DFT results

Within PBEsol, TaNb2Se in P4/nmm is found to have a compression modulus of 84 GPa.